At the r²SCAN+U level, tetragonal Mg7NiO8 [P4/mmm] shows an energy of a vacancy of O in a face of 6.23 eV.
According to DFT-r2SCAN, orthorhombic bismuth metasilicate [Cmc21] has an energy of a vacancy of O in a face of 3.46 eV.